[GGA-PBEsol] palladium boride Pd2B [Pnnm, orthorhombic], silver on the palladium site, 1 out of 16: density of electronic states g(E) within roughly 0.4 eV on either side of the Fermi level = 0.261 states/eV per atom
[HSE06 hybrid DFT] Ti4WIn3 [P4/mmm], neutral In-on-W antisite, 32-atom cell: density of electronic states g(E) within roughly 0.4 eV on either side of the Fermi level = 0.481 states/eV per atom
[GGA-PBEsol] hcp Ni [P63/mmc]: density of electronic states g(E) within roughly 0.4 eV on either side of the Fermi level = 1.622 states/eV per atom, spin polarisation near the Fermi level = -71.66 %, largest single-site spin moment (m_max) = 0.673 μB [expt.: Ni (fcc, Fm-3m): ordered moment = 0.6 μB (for Ni, 0 K, neutron diffraction)]
[HSE06 hybrid DFT] intermetallic Pd4Au3In2 [C2/m, monoclinic], neutral gold vacancy (next to 3 Au, 3 In and 6 Pd), supercell of 36 atoms: density of electronic states g(E) within roughly 0.4 eV on either side of the Fermi level = 0.287 states/eV per atom
[HSE06 hybrid DFT] orthorhombic PtSi [Pnma], Fe substituting for Pt, 1 in 16: density of electronic states g(E) within roughly 0.4 eV on either side of the Fermi level = 0.195 states/eV per atom
[HSE06 hybrid DFT] Sc3Pd4Ag [R-3m], Cu substituting for Pd (next to 3 Ag, 6 Pd and 5 Sc), 1 in 16: density of electronic states g(E) within roughly 0.4 eV on either side of the Fermi level = 0.463 states/eV per atom
[GGA-PBEsol] lithium iron lead oxide LiFePb2O6 [R3, rhombohedral], neutral oxygen vacancy (next to 1 Fe), supercell of 40 atoms: density of electronic states g(E) within roughly 0.4 eV on either side of the Fermi level = 0.327 states/eV per atom, spin polarisation near the Fermi level = -37.51 %, total magnetization of the cell = 6.284 μB, largest single-site spin moment (m_max) = 1.543 μB
[GGA-PBEsol] Hf4Co7Ge6 [Im-3m], Zr substituting for Hf, 1 in 8: density of electronic states g(E) within roughly 0.4 eV on either side of the Fermi level = 0.520 states/eV per atom
[GGA-PBEsol] Cu3AsTe4 [Pmn2_1, orthorhombic]: density of electronic states g(E) within roughly 0.4 eV on either side of the Fermi level = 0.438 states/eV per atom, Hill-averaged shear modulus GH = 19.21 GPa, Young's modulus (Voigt–Reuss–Hill average) = 52.10 GPa, isotropic Poisson ratio (VRH) = 0.356, aggregate compressional wave velocity VP = 3.706 km s⁻¹, polycrystalline transverse sound velocity = 1.754 km s⁻¹
[HSE12s+SOC] hafnium antimonide HfSb2 [P4/nmm, tetragonal] (remark: doubtful): density of electronic states g(E) within roughly 0.4 eV on either side of the Fermi level = 0.295 states/eV per atom
[OFR2] Ge2BiGaTe5 [R3m], neutral Bi interstitial, 36-atom cell: density of electronic states g(E) within roughly 0.4 eV on either side of the Fermi level = 0.326 states/eV per atom
[r2SCAN+SOC] Sn2Si6C7Ge [Cm, monoclinic], neutral silicon vacancy (site 3 of 6), supercell of 32 atoms (remark: doubtful: the cell, or its vacuum, may be too small for this result): density of electronic states g(E) within roughly 0.4 eV on either side of the Fermi level = 0.199 states/eV per atom